Relaxed structures from a DFT study of an adlayer of SiF on Rh(100)

They can include metastable forms and reference structures, such as a clean host or a free molecule. Learned potentials proposed many of the starting structures, and made any amorphous part.

A slab (F9Rh80Si9), relaxed in rev-vdW-DF2 with the first 48 atoms held:
98
Lattice="10.7803 0 0 0 10.7803 0 0 0 25" pbc="T T F"
Rh 0 0 6
Rh 2.695 0 6
Rh 5.39 0 6
Rh 8.085 0 6
Rh 0 2.695 6
Rh 2.695 2.695 6
Rh 5.39 2.695 6
Rh 8.085 2.695 6
Rh 0 5.39 6
Rh 2.695 5.39 6
Rh 5.39 5.39 6
Rh 8.085 5.39 6
Rh 0 8.085 6
Rh 2.695 8.085 6
Rh 5.39 8.085 6
Rh 8.085 8.085 6
Rh 1.347 1.347 7.906
Rh 4.043 1.347 7.906
Rh 6.738 1.347 7.906
Rh 9.433 1.347 7.906
Rh 1.347 4.043 7.906
Rh 4.043 4.043 7.906
Rh 6.738 4.043 7.906
Rh 9.433 4.043 7.906
Rh 1.347 6.738 7.906
Rh 4.043 6.738 7.906
Rh 6.738 6.738 7.906
Rh 9.433 6.738 7.906
Rh 1.347 9.433 7.906
Rh 4.043 9.433 7.906
Rh 6.738 9.433 7.906
Rh 9.433 9.433 7.906
Rh 0 0 9.811
Rh 2.695 0 9.811
Rh 5.39 0 9.811
Rh 8.085 0 9.811
Rh 0 2.695 9.811
Rh 2.695 2.695 9.811
Rh 5.39 2.695 9.811
Rh 8.085 2.695 9.811
Rh 0 5.39 9.811
Rh 2.695 5.39 9.811
Rh 5.39 5.39 9.811
Rh 8.085 5.39 9.811
Rh 0 8.085 9.811
Rh 2.695 8.085 9.811
Rh 5.39 8.085 9.811
Rh 8.085 8.085 9.811
Rh 1.355 1.346 11.735
Rh 4.036 1.328 11.706
Rh 6.733 1.342 11.728
Rh 9.439 1.354 11.673
Rh 4.037 4.039 11.721
Rh 9.431 4.05 11.735
Rh 1.36 4.055 11.695
Rh 6.741 4.056 11.707
Rh 1.344 6.733 11.721
Rh 4.053 6.748 11.718
Rh 6.74 6.73 11.746
Rh 9.414 6.731 11.706
Rh 1.361 9.436 11.707
Rh 4.035 9.435 11.746
Rh 6.732 9.428 11.722
Rh 9.427 9.428 11.728
Rh 8.111 0.025 13.594
Rh 10.766 0.013 13.604
Rh 0.004 2.699 13.615
Rh 2.691 2.72 13.62
Rh 5.387 2.69 13.593
Rh 8.098 2.681 13.604
Rh 0.024 5.386 13.62
Rh 2.708 5.403 13.576
Rh 10.775 8.082 13.593
Rh 5.359 5.356 13.66
Rh 2.661 8.054 13.66
Rh 5.388 8.083 13.723
Rh 2.665 0.025 13.802
Rh 5.389 0.023 13.778
Rh 8.11 5.36 13.802
Rh 8.108 8.084 13.778
Si 9.451 1.365 15.04
Si 1.347 4.042 15.036
Si 4.033 1.513 15.096
Si 6.731 3.866 15.068
Si 6.634 6.697 15.089
Si 9.598 6.728 15.097
Si 4.002 9.329 15.089
Si 1.171 9.426 15.068
Si 6.903 9.598 15.105
F 9.435 1.35 16.637
F 1.366 4.061 16.633
F 4.055 1.593 16.69
F 6.691 3.776 16.662
F 6.597 6.708 16.687
F 9.678 6.75 16.69
F 4.013 9.292 16.687
F 1.081 9.386 16.662
F 6.935 9.63 16.7

A slab (F9Rh80Si9), relaxed in rev-vdW-DF2 with the first 48 atoms held:
98
Lattice="10.7803 0 0 0 10.7803 0 0 0 25" pbc="T T F"
Rh 0 0 6
Rh 2.695 0 6
Rh 5.39 0 6
Rh 8.085 0 6
Rh 0 2.695 6
Rh 2.695 2.695 6
Rh 5.39 2.695 6
Rh 8.085 2.695 6
Rh 0 5.39 6
Rh 2.695 5.39 6
Rh 5.39 5.39 6
Rh 8.085 5.39 6
Rh 0 8.085 6
Rh 2.695 8.085 6
Rh 5.39 8.085 6
Rh 8.085 8.085 6
Rh 1.347 1.347 7.906
Rh 4.043 1.347 7.906
Rh 6.738 1.347 7.906
Rh 9.433 1.347 7.906
Rh 1.347 4.043 7.906
Rh 4.043 4.043 7.906
Rh 6.738 4.043 7.906
Rh 9.433 4.043 7.906
Rh 1.347 6.738 7.906
Rh 4.043 6.738 7.906
Rh 6.738 6.738 7.906
Rh 9.433 6.738 7.906
Rh 1.347 9.433 7.906
Rh 4.043 9.433 7.906
Rh 6.738 9.433 7.906
Rh 9.433 9.433 7.906
Rh 0 0 9.811
Rh 2.695 0 9.811
Rh 5.39 0 9.811
Rh 8.085 0 9.811
Rh 0 2.695 9.811
Rh 2.695 2.695 9.811
Rh 5.39 2.695 9.811
Rh 8.085 2.695 9.811
Rh 0 5.39 9.811
Rh 2.695 5.39 9.811
Rh 5.39 5.39 9.811
Rh 8.085 5.39 9.811
Rh 0 8.085 9.811
Rh 2.695 8.085 9.811
Rh 5.39 8.085 9.811
Rh 8.085 8.085 9.811
Rh 1.355 1.341 11.717
Rh 4.031 1.34 11.715
Rh 6.742 1.363 11.698
Rh 9.435 1.352 11.734
Rh 1.345 4.043 11.723
Rh 4.059 4.043 11.685
Rh 9.415 4.043 11.704
Rh 1.355 6.744 11.717
Rh 4.031 6.745 11.715
Rh 6.742 6.722 11.698
Rh 9.435 6.734 11.734
Rh 4.019 9.433 11.697
Rh 6.742 9.433 11.719
Rh 9.454 9.433 11.704
Rh 6.736 4.043 11.756
Rh 1.347 9.433 11.761
Rh 0.005 2.704 13.61
Rh 2.716 2.729 13.558
Rh 5.347 2.667 13.65
Rh 0.005 5.381 13.61
Rh 2.716 5.356 13.558
Rh 5.347 5.418 13.649
Rh 5.393 8.089 13.582
Rh 8.082 8.087 13.596
Rh 5.394 10.777 13.582
Rh 8.082 10.778 13.596
Rh 2.731 0.043 13.786
Rh 10.755 0.032 13.781
Rh 8.095 2.678 13.787
Rh 8.095 5.407 13.787
Rh 2.731 8.043 13.786
Rh 10.755 8.053 13.781
Si 6.716 1.197 15.06
Si 1.372 1.536 15.077
Si 6.59 4.043 15.055
Si 9.569 4.043 15.095
Si 1.372 6.55 15.077
Si 6.716 6.888 15.06
Si 1.355 9.433 15.082
Si 4.221 9.433 15.081
Si 9.262 9.433 15.086
F 6.68 1.107 16.653
F 1.385 1.642 16.67
F 6.551 4.043 16.654
F 9.648 4.043 16.689
F 1.385 6.444 16.67
F 6.679 6.978 16.653
F 1.354 9.433 16.682
F 4.331 9.433 16.673
F 9.161 9.433 16.679

A slab (F9Rh80Si9), relaxed in rev-vdW-DF2 with the first 48 atoms held:
98
Lattice="10.7803 0 0 0 10.7803 0 0 0 25" pbc="T T F"
Rh 0 0 6
Rh 2.695 0 6
Rh 5.39 0 6
Rh 8.085 0 6
Rh 0 2.695 6
Rh 2.695 2.695 6
Rh 5.39 2.695 6
Rh 8.085 2.695 6
Rh 0 5.39 6
Rh 2.695 5.39 6
Rh 5.39 5.39 6
Rh 8.085 5.39 6
Rh 0 8.085 6
Rh 2.695 8.085 6
Rh 5.39 8.085 6
Rh 8.085 8.085 6
Rh 1.347 1.347 7.906
Rh 4.043 1.347 7.906
Rh 6.738 1.347 7.906
Rh 9.433 1.347 7.906
Rh 1.347 4.043 7.906
Rh 4.043 4.043 7.906
Rh 6.738 4.043 7.906
Rh 9.433 4.043 7.906
Rh 1.347 6.738 7.906
Rh 4.043 6.738 7.906
Rh 6.738 6.738 7.906
Rh 9.433 6.738 7.906
Rh 1.347 9.433 7.906
Rh 4.043 9.433 7.906
Rh 6.738 9.433 7.906
Rh 9.433 9.433 7.906
Rh 0 0 9.811
Rh 2.695 0 9.811
Rh 5.39 0 9.811
Rh 8.085 0 9.811
Rh 0 2.695 9.811
Rh 2.695 2.695 9.811
Rh 5.39 2.695 9.811
Rh 8.085 2.695 9.811
Rh 0 5.39 9.811
Rh 2.695 5.39 9.811
Rh 5.39 5.39 9.811
Rh 8.085 5.39 9.811
Rh 0 8.085 9.811
Rh 2.695 8.085 9.811
Rh 5.39 8.085 9.811
Rh 8.085 8.085 9.811
Rh 1.357 1.344 11.732
Rh 4.054 1.335 11.735
Rh 9.414 1.353 11.708
Rh 4.048 4.035 11.731
Rh 6.729 4.033 11.723
Rh 9.427 4.038 11.732
Rh 1.357 4.053 11.686
Rh 1.344 6.73 11.712
Rh 6.739 6.732 11.712
Rh 9.435 6.728 11.666
Rh 4.039 6.753 11.689
Rh 1.363 9.434 11.701
Rh 6.729 9.449 11.73
Rh 9.428 9.441 11.723
Rh 6.731 1.348 11.761
Rh 4.045 9.435 11.756
Rh 0.001 -0.001 13.594
Rh 0.018 2.709 13.603
Rh 2.676 2.722 13.612
Rh 0.009 5.395 13.613
Rh 2.709 5.398 13.564
Rh 5.363 5.417 13.558
Rh 8.091 5.413 13.607
Rh 8.113 8.062 13.583
Rh 10.766 8.07 13.588
Rh 2.656 8.028 13.656
Rh 5.402 8.035 13.659
Rh 5.375 2.74 13.8
Rh 8.125 2.742 13.798
Rh 2.67 10.765 13.789
Rh 8.119 10.772 13.78
Rh 5.377 10.761 13.906
Si 1.34 4.071 15.028
Si 9.453 6.727 15.035
Si 6.779 1.389 15.132
Si 9.634 1.362 15.091
Si 3.858 1.494 15.14
Si 6.73 4.26 15.082
Si 4.002 9.225 15.101
Si 6.89 9.232 15.099
Si 1.168 9.393 15.065
F 1.363 4.075 16.626
F 9.44 6.752 16.631
F 9.739 1.349 16.684
F 6.789 1.388 16.73
F 3.805 1.528 16.735
F 6.711 4.37 16.676
F 3.992 9.185 16.698
F 6.937 9.152 16.692
F 1.073 9.369 16.659

A slab (F12Rh80Si12), relaxed in rev-vdW-DF2 with the first 48 atoms held:
104
Lattice="10.7803 0 0 0 10.7803 0 0 0 25" pbc="T T F"
Rh 0 0 6
Rh 2.695 0 6
Rh 5.39 0 6
Rh 8.085 0 6
Rh 0 2.695 6
Rh 2.695 2.695 6
Rh 5.39 2.695 6
Rh 8.085 2.695 6
Rh 0 5.39 6
Rh 2.695 5.39 6
Rh 5.39 5.39 6
Rh 8.085 5.39 6
Rh 0 8.085 6
Rh 2.695 8.085 6
Rh 5.39 8.085 6
Rh 8.085 8.085 6
Rh 1.347 1.347 7.906
Rh 4.043 1.347 7.906
Rh 6.738 1.347 7.906
Rh 9.433 1.347 7.906
Rh 1.347 4.043 7.906
Rh 4.043 4.043 7.906
Rh 6.738 4.043 7.906
Rh 9.433 4.043 7.906
Rh 1.347 6.738 7.906
Rh 4.043 6.738 7.906
Rh 6.738 6.738 7.906
Rh 9.433 6.738 7.906
Rh 1.347 9.433 7.906
Rh 4.043 9.433 7.906
Rh 6.738 9.433 7.906
Rh 9.433 9.433 7.906
Rh 0 0 9.811
Rh 2.695 0 9.811
Rh 5.39 0 9.811
Rh 8.085 0 9.811
Rh 0 2.695 9.811
Rh 2.695 2.695 9.811
Rh 5.39 2.695 9.811
Rh 8.085 2.695 9.811
Rh 0 5.39 9.811
Rh 2.695 5.39 9.811
Rh 5.39 5.39 9.811
Rh 8.085 5.39 9.811
Rh 0 8.085 9.811
Rh 2.695 8.085 9.811
Rh 5.39 8.085 9.811
Rh 8.085 8.085 9.811
Rh 1.364 1.331 11.7
Rh 4.042 1.348 11.729
Rh 9.432 1.348 11.703
Rh 6.721 1.364 11.701
Rh 1.347 4.043 11.703
Rh 4.059 4.026 11.7
Rh 6.737 4.043 11.729
Rh 9.416 4.059 11.701
Rh 4.042 6.738 11.703
Rh 6.754 6.721 11.7
Rh 9.432 6.738 11.729
Rh 1.331 6.755 11.702
Rh 1.347 9.433 11.729
Rh 4.026 9.45 11.701
Rh 6.737 9.433 11.703
Rh 9.449 9.416 11.701
Rh 8.085 0.001 13.539
Rh -0.001 2.695 13.54
Rh 2.695 5.39 13.54
Rh 5.39 8.086 13.54
Rh 10.765 0.015 13.757
Rh 2.68 2.71 13.756
Rh 8.098 2.682 13.756
Rh 0.014 5.376 13.757
Rh 5.375 5.406 13.756
Rh 2.708 8.071 13.757
Rh 8.07 8.101 13.757
Rh 5.404 10.767 13.756
Rh 2.694 0.001 13.861
Rh 5.389 2.697 13.863
Rh 8.084 5.391 13.862
Rh 10.779 8.086 13.861
Si 6.921 1.164 15.108
Si 1.163 1.533 15.11
Si 9.616 3.859 15.109
Si 3.858 4.229 15.11
Si 1.531 6.554 15.109
Si 6.553 6.923 15.11
Si 4.226 9.249 15.109
Si 9.247 9.618 15.11
Si 4.042 1.348 15.157
Si 6.737 4.043 15.156
Si 9.432 6.739 15.156
Si 1.347 9.434 15.157
F 6.984 1.101 16.702
F 1.102 1.593 16.704
F 9.678 3.798 16.703
F 3.796 4.29 16.704
F 1.592 6.493 16.703
F 6.492 6.984 16.704
F 4.287 9.188 16.702
F 9.187 9.678 16.704
F 4.041 1.347 16.752
F 6.738 4.044 16.752
F 9.433 6.739 16.752
F 1.346 9.433 16.752

A slab (F12Rh80Si12), relaxed in rev-vdW-DF2 with the first 48 atoms held:
104
Lattice="10.7803 0 0 0 10.7803 0 0 0 25" pbc="T T F"
Rh 0 0 6
Rh 2.695 0 6
Rh 5.39 0 6
Rh 8.085 0 6
Rh 0 2.695 6
Rh 2.695 2.695 6
Rh 5.39 2.695 6
Rh 8.085 2.695 6
Rh 0 5.39 6
Rh 2.695 5.39 6
Rh 5.39 5.39 6
Rh 8.085 5.39 6
Rh 0 8.085 6
Rh 2.695 8.085 6
Rh 5.39 8.085 6
Rh 8.085 8.085 6
Rh 1.347 1.347 7.906
Rh 4.043 1.347 7.906
Rh 6.738 1.347 7.906
Rh 9.433 1.347 7.906
Rh 1.347 4.043 7.906
Rh 4.043 4.043 7.906
Rh 6.738 4.043 7.906
Rh 9.433 4.043 7.906
Rh 1.347 6.738 7.906
Rh 4.043 6.738 7.906
Rh 6.738 6.738 7.906
Rh 9.433 6.738 7.906
Rh 1.347 9.433 7.906
Rh 4.043 9.433 7.906
Rh 6.738 9.433 7.906
Rh 9.433 9.433 7.906
Rh 0 0 9.811
Rh 2.695 0 9.811
Rh 5.39 0 9.811
Rh 8.085 0 9.811
Rh 0 2.695 9.811
Rh 2.695 2.695 9.811
Rh 5.39 2.695 9.811
Rh 8.085 2.695 9.811
Rh 0 5.39 9.811
Rh 2.695 5.39 9.811
Rh 5.39 5.39 9.811
Rh 8.085 5.39 9.811
Rh 0 8.085 9.811
Rh 2.695 8.085 9.811
Rh 5.39 8.085 9.811
Rh 8.085 8.085 9.811
Rh 4.056 1.343 11.715
Rh 6.733 1.334 11.716
Rh 1.363 1.362 11.689
Rh 9.424 1.357 11.711
Rh 4.034 4.035 11.712
Rh 6.752 4.028 11.688
Rh 9.446 4.047 11.717
Rh 1.343 4.056 11.716
Rh 1.333 6.734 11.715
Rh 6.746 6.747 11.712
Rh 9.437 6.724 11.715
Rh 4.027 6.753 11.69
Rh 1.355 9.425 11.712
Rh 4.047 9.447 11.715
Rh 6.724 9.437 11.716
Rh 9.418 9.418 11.689
Rh -0.001 0.001 13.526
Rh 5.39 5.391 13.526
Rh 2.682 0.017 13.741
Rh 0.015 2.683 13.741
Rh 2.7 2.701 13.69
Rh 5.405 2.709 13.741
Rh 8.089 2.691 13.69
Rh 2.706 5.407 13.74
Rh 8.072 5.375 13.741
Rh 2.689 8.092 13.69
Rh 5.373 8.073 13.741
Rh 8.079 8.081 13.69
Rh 10.764 8.098 13.741
Rh 8.097 10.765 13.741
Rh 5.389 0.002 13.913
Rh 10.779 5.391 13.913
Si 1.165 1.167 15.088
Si 6.897 1.376 15.137
Si 4.014 1.51 15.138
Si 9.404 3.883 15.137
Si 1.507 4.017 15.136
Si 6.555 4.226 15.088
Si 4.223 6.557 15.087
Si 9.271 6.766 15.138
Si 1.373 6.9 15.138
Si 6.763 9.273 15.136
Si 3.881 9.407 15.138
Si 9.613 9.615 15.088
F 1.112 1.115 16.681
F 6.941 1.41 16.733
F 3.979 1.553 16.733
F 9.37 3.839 16.732
F 1.55 3.983 16.732
F 6.504 4.278 16.682
F 4.276 6.504 16.681
F 9.227 6.801 16.733
F 1.408 6.943 16.733
F 6.798 9.23 16.732
F 3.838 9.373 16.733
F 9.665 9.668 16.681

A slab (F12Rh80Si12), relaxed in rev-vdW-DF2 with the first 48 atoms held:
104
Lattice="10.7803 0 0 0 10.7803 0 0 0 25" pbc="T T F"
Rh 0 0 6
Rh 2.695 0 6
Rh 5.39 0 6
Rh 8.085 0 6
Rh 0 2.695 6
Rh 2.695 2.695 6
Rh 5.39 2.695 6
Rh 8.085 2.695 6
Rh 0 5.39 6
Rh 2.695 5.39 6
Rh 5.39 5.39 6
Rh 8.085 5.39 6
Rh 0 8.085 6
Rh 2.695 8.085 6
Rh 5.39 8.085 6
Rh 8.085 8.085 6
Rh 1.347 1.347 7.906
Rh 4.043 1.347 7.906
Rh 6.738 1.347 7.906
Rh 9.433 1.347 7.906
Rh 1.347 4.043 7.906
Rh 4.043 4.043 7.906
Rh 6.738 4.043 7.906
Rh 9.433 4.043 7.906
Rh 1.347 6.738 7.906
Rh 4.043 6.738 7.906
Rh 6.738 6.738 7.906
Rh 9.433 6.738 7.906
Rh 1.347 9.433 7.906
Rh 4.043 9.433 7.906
Rh 6.738 9.433 7.906
Rh 9.433 9.433 7.906
Rh 0 0 9.811
Rh 2.695 0 9.811
Rh 5.39 0 9.811
Rh 8.085 0 9.811
Rh 0 2.695 9.811
Rh 2.695 2.695 9.811
Rh 5.39 2.695 9.811
Rh 8.085 2.695 9.811
Rh 0 5.39 9.811
Rh 2.695 5.39 9.811
Rh 5.39 5.39 9.811
Rh 8.085 5.39 9.811
Rh 0 8.085 9.811
Rh 2.695 8.085 9.811
Rh 5.39 8.085 9.811
Rh 8.085 8.085 9.811
Rh 1.347 1.362 11.704
Rh 4.061 1.358 11.702
Rh 6.738 1.356 11.734
Rh 9.414 1.358 11.702
Rh 4.043 4.043 11.726
Rh 6.738 4.034 11.723
Rh 9.433 4.043 11.726
Rh 1.347 4.051 11.723
Rh 1.347 6.729 11.734
Rh 4.024 6.727 11.702
Rh 6.738 6.723 11.704
Rh 9.451 6.727 11.702
Rh 1.347 9.405 11.674
Rh 4.043 9.433 11.703
Rh 9.433 9.433 11.703
Rh 6.738 9.46 11.674
Rh 5.404 8.09 13.546
Rh 8.071 8.09 13.546
Rh 0.014 10.775 13.546
Rh 2.681 10.775 13.546
Rh 2.7 2.665 13.73
Rh 10.775 2.665 13.73
Rh 5.385 5.42 13.73
Rh 8.09 5.42 13.73
Rh 2.714 8.136 13.772
Rh 10.761 8.136 13.772
Rh 5.371 10.729 13.771
Rh 8.104 10.729 13.772
Rh 5.392 2.661 13.865
Rh 8.084 2.661 13.865
Rh 0.001 5.424 13.865
Rh 2.694 5.424 13.865
Si 3.855 1.133 15.115
Si 9.62 1.133 15.115
Si 1.348 3.878 15.139
Si 4.043 4.043 15.128
Si 9.433 4.043 15.128
Si 6.738 4.207 15.139
Si 4.23 6.952 15.115
Si 9.246 6.952 15.115
Si 6.738 9.224 15.067
Si 1.348 9.642 15.067
Si 6.738 1.238 15.158
Si 1.347 6.847 15.158
F 3.777 1.105 16.708
F 9.698 1.105 16.708
F 1.347 3.842 16.734
F 4.043 4.043 16.724
F 9.433 4.043 16.724
F 6.738 4.242 16.734
F 4.308 6.98 16.708
F 9.167 6.98 16.708
F 6.738 9.093 16.658
F 1.348 9.773 16.659
F 6.738 1.257 16.754
F 1.348 6.828 16.754

A slab (F12Rh80Si12), relaxed in rev-vdW-DF2 with the first 48 atoms held:
104
Lattice="10.7803 0 0 0 10.7803 0 0 0 25" pbc="T T F"
Rh 0 0 6
Rh 2.695 0 6
Rh 5.39 0 6
Rh 8.085 0 6
Rh 0 2.695 6
Rh 2.695 2.695 6
Rh 5.39 2.695 6
Rh 8.085 2.695 6
Rh 0 5.39 6
Rh 2.695 5.39 6
Rh 5.39 5.39 6
Rh 8.085 5.39 6
Rh 0 8.085 6
Rh 2.695 8.085 6
Rh 5.39 8.085 6
Rh 8.085 8.085 6
Rh 1.347 1.347 7.906
Rh 4.043 1.347 7.906
Rh 6.738 1.347 7.906
Rh 9.433 1.347 7.906
Rh 1.347 4.043 7.906
Rh 4.043 4.043 7.906
Rh 6.738 4.043 7.906
Rh 9.433 4.043 7.906
Rh 1.347 6.738 7.906
Rh 4.043 6.738 7.906
Rh 6.738 6.738 7.906
Rh 9.433 6.738 7.906
Rh 1.347 9.433 7.906
Rh 4.043 9.433 7.906
Rh 6.738 9.433 7.906
Rh 9.433 9.433 7.906
Rh 0 0 9.811
Rh 2.695 0 9.811
Rh 5.39 0 9.811
Rh 8.085 0 9.811
Rh 0 2.695 9.811
Rh 2.695 2.695 9.811
Rh 5.39 2.695 9.811
Rh 8.085 2.695 9.811
Rh 0 5.39 9.811
Rh 2.695 5.39 9.811
Rh 5.39 5.39 9.811
Rh 8.085 5.39 9.811
Rh 0 8.085 9.811
Rh 2.695 8.085 9.811
Rh 5.39 8.085 9.811
Rh 8.085 8.085 9.811
Rh 1.348 1.322 11.668
Rh 4.056 1.341 11.713
Rh 9.419 1.341 11.713
Rh 6.738 1.351 11.7
Rh 4.05 4.05 11.691
Rh 6.738 4.033 11.703
Rh 9.425 4.05 11.691
Rh 1.348 4.061 11.709
Rh 1.348 6.742 11.731
Rh 4.028 6.745 11.711
Rh 6.738 6.737 11.717
Rh 9.447 6.745 11.711
Rh 1.348 9.416 11.734
Rh 4.034 9.433 11.715
Rh 6.738 9.439 11.707
Rh 9.442 9.433 11.715
Rh 0.011 2.686 13.543
Rh 2.684 2.686 13.542
Rh 0.001 0.049 13.732
Rh 2.694 0.049 13.732
Rh 5.397 0.028 13.73
Rh 8.079 0.027 13.73
Rh 5.39 5.379 13.674
Rh 8.086 5.379 13.674
Rh 5.383 8.079 13.695
Rh 8.093 8.079 13.695
Rh 5.377 2.69 13.759
Rh 8.099 2.69 13.759
Rh 2.706 5.361 13.762
Rh 10.77 5.361 13.762
Rh 2.7 8.067 13.893
Rh 10.776 8.067 13.893
Si 6.738 1.364 15.136
Si 1.348 1.561 15.057
Si 3.864 3.835 15.103
Si 9.612 3.835 15.103
Si 6.738 4.163 15.085
Si 4.215 6.692 15.129
Si 9.261 6.692 15.129
Si 6.738 9.311 15.072
Si 1.348 9.518 15.133
Si 4.055 9.595 15.122
Si 9.42 9.595 15.122
Si 1.348 6.544 15.188
F 1.348 1.67 16.65
F 6.738 1.34 16.733
F 3.827 3.8 16.697
F 9.649 3.8 16.697
F 6.738 4.239 16.68
F 4.285 6.679 16.723
F 9.191 6.679 16.723
F 6.738 9.248 16.668
F 1.348 9.544 16.729
F 4.076 9.614 16.718
F 9.4 9.614 16.718
F 1.348 6.53 16.783

A slab (F13Rh80Si13), relaxed in rev-vdW-DF2 with the first 48 atoms held:
106
Lattice="10.7803 0 0 0 10.7803 0 0 0 25" pbc="T T F"
Rh 0 0 6
Rh 2.695 0 6
Rh 5.39 0 6
Rh 8.085 0 6
Rh 0 2.695 6
Rh 2.695 2.695 6
Rh 5.39 2.695 6
Rh 8.085 2.695 6
Rh 0 5.39 6
Rh 2.695 5.39 6
Rh 5.39 5.39 6
Rh 8.085 5.39 6
Rh 0 8.085 6
Rh 2.695 8.085 6
Rh 5.39 8.085 6
Rh 8.085 8.085 6
Rh 1.347 1.347 7.906
Rh 4.043 1.347 7.906
Rh 6.738 1.347 7.906
Rh 9.433 1.347 7.906
Rh 1.347 4.043 7.906
Rh 4.043 4.043 7.906
Rh 6.738 4.043 7.906
Rh 9.433 4.043 7.906
Rh 1.347 6.738 7.906
Rh 4.043 6.738 7.906
Rh 6.738 6.738 7.906
Rh 9.433 6.738 7.906
Rh 1.347 9.433 7.906
Rh 4.043 9.433 7.906
Rh 6.738 9.433 7.906
Rh 9.433 9.433 7.906
Rh 0 0 9.811
Rh 2.695 0 9.811
Rh 5.39 0 9.811
Rh 8.085 0 9.811
Rh 0 2.695 9.811
Rh 2.695 2.695 9.811
Rh 5.39 2.695 9.811
Rh 8.085 2.695 9.811
Rh 0 5.39 9.811
Rh 2.695 5.39 9.811
Rh 5.39 5.39 9.811
Rh 8.085 5.39 9.811
Rh 0 8.085 9.811
Rh 2.695 8.085 9.811
Rh 5.39 8.085 9.811
Rh 8.085 8.085 9.811
Rh 4.055 1.344 11.708
Rh 1.355 1.355 11.698
Rh 6.731 1.354 11.723
Rh 9.409 1.361 11.69
Rh 4.043 4.043 11.709
Rh 6.741 4.031 11.708
Rh 9.432 4.043 11.713
Rh 1.344 4.056 11.708
Rh 1.354 6.732 11.724
Rh 4.03 6.742 11.709
Rh 6.73 6.731 11.698
Rh 9.457 6.725 11.689
Rh 1.361 9.409 11.689
Rh 4.042 9.434 11.713
Rh 9.433 9.433 11.691
Rh 6.725 9.457 11.69
Rh 0.001 0.002 13.524
Rh 8.084 8.085 13.524
Rh 2.685 2.687 13.686
Rh 10.772 2.668 13.715
Rh 5.4 5.402 13.685
Rh 8.092 5.42 13.715
Rh 5.418 8.095 13.714
Rh 2.667 10.775 13.715
Rh 10.752 8.114 13.771
Rh 8.112 10.755 13.771
Rh 5.411 2.676 13.862
Rh 8.092 2.677 13.862
Rh 2.673 5.414 13.863
Rh 10.772 5.412 13.863
Rh 2.674 8.095 13.864
Rh 5.41 10.775 13.863
Si 9.636 1.151 15.107
Si 3.857 1.339 15.134
Si 1.337 3.859 15.134
Si 4.042 4.045 15.098
Si 9.433 4.044 15.131
Si 6.748 4.231 15.134
Si 4.227 6.751 15.133
Si 9.228 6.938 15.109
Si 6.936 9.232 15.107
Si 4.043 9.435 15.13
Si 1.149 9.639 15.108
Si 6.793 1.294 15.198
Si 1.29 6.797 15.199
F 9.721 1.119 16.701
F 3.803 1.356 16.728
F 1.353 3.804 16.728
F 4.043 4.046 16.695
F 9.433 4.043 16.727
F 6.733 4.283 16.729
F 4.283 6.734 16.728
F 9.144 6.969 16.702
F 6.968 9.148 16.7
F 4.045 9.436 16.727
F 1.119 9.723 16.702
F 6.777 1.309 16.792
F 1.307 6.782 16.793

A slab (F13Rh80Si13), relaxed in rev-vdW-DF2 with the first 48 atoms held:
106
Lattice="10.7803 0 0 0 10.7803 0 0 0 25" pbc="T T F"
Rh 0 0 6
Rh 2.695 0 6
Rh 5.39 0 6
Rh 8.085 0 6
Rh 0 2.695 6
Rh 2.695 2.695 6
Rh 5.39 2.695 6
Rh 8.085 2.695 6
Rh 0 5.39 6
Rh 2.695 5.39 6
Rh 5.39 5.39 6
Rh 8.085 5.39 6
Rh 0 8.085 6
Rh 2.695 8.085 6
Rh 5.39 8.085 6
Rh 8.085 8.085 6
Rh 1.347 1.347 7.906
Rh 4.043 1.347 7.906
Rh 6.738 1.347 7.906
Rh 9.433 1.347 7.906
Rh 1.347 4.043 7.906
Rh 4.043 4.043 7.906
Rh 6.738 4.043 7.906
Rh 9.433 4.043 7.906
Rh 1.347 6.738 7.906
Rh 4.043 6.738 7.906
Rh 6.738 6.738 7.906
Rh 9.433 6.738 7.906
Rh 1.347 9.433 7.906
Rh 4.043 9.433 7.906
Rh 6.738 9.433 7.906
Rh 9.433 9.433 7.906
Rh 0 0 9.811
Rh 2.695 0 9.811
Rh 5.39 0 9.811
Rh 8.085 0 9.811
Rh 0 2.695 9.811
Rh 2.695 2.695 9.811
Rh 5.39 2.695 9.811
Rh 8.085 2.695 9.811
Rh 0 5.39 9.811
Rh 2.695 5.39 9.811
Rh 5.39 5.39 9.811
Rh 8.085 5.39 9.811
Rh 0 8.085 9.811
Rh 2.695 8.085 9.811
Rh 5.39 8.085 9.811
Rh 8.085 8.085 9.811
Rh 1.357 1.344 11.699
Rh 4.048 1.339 11.713
Rh 6.726 1.338 11.699
Rh 9.431 1.349 11.706
Rh 4.035 4.03 11.702
Rh 6.75 4.03 11.675
Rh 1.346 4.054 11.704
Rh 9.442 4.054 11.699
Rh 1.334 6.742 11.722
Rh 6.75 6.746 11.702
Rh 9.442 6.732 11.713
Rh 4.023 6.757 11.685
Rh 1.356 9.425 11.716
Rh 4.039 9.446 11.722
Rh 6.726 9.434 11.704
Rh 9.436 9.423 11.699
Rh 5.391 5.389 13.515
Rh 8.076 0.008 13.693
Rh 10.772 0.009 13.678
Rh 2.709 2.7 13.708
Rh 5.408 2.721 13.743
Rh 8.084 2.696 13.668
Rh 10.773 2.704 13.693
Rh 2.723 5.392 13.724
Rh 8.059 5.372 13.743
Rh 5.389 8.058 13.724
Rh 8.08 8.072 13.708
Rh 2.711 8.069 13.828
Rh 2.716 0.032 13.864
Rh 5.405 0.027 13.896
Rh 10.754 5.375 13.896
Rh 10.749 8.064 13.864
Si 1.18 1.373 15.104
Si 6.914 1.395 15.128
Si 9.385 3.867 15.128
Si 1.503 4.026 15.118
Si 6.547 4.233 15.089
Si 4.252 6.529 15.099
Si 6.754 9.278 15.118
Si 1.325 9.456 15.123
Si 9.408 9.6 15.104
Si 4.059 1.558 15.177
Si 1.386 6.705 15.164
Si 9.222 6.721 15.177
Si 4.076 9.394 15.164
F 1.12 1.367 16.699
F 6.98 1.408 16.723
F 9.373 3.801 16.723
F 1.54 4.008 16.715
F 6.502 4.279 16.684
F 4.311 6.469 16.692
F 6.773 9.24 16.715
F 1.324 9.457 16.718
F 9.414 9.66 16.699
F 4.033 1.588 16.772
F 1.41 6.727 16.758
F 9.193 6.748 16.771
F 4.053 9.37 16.758
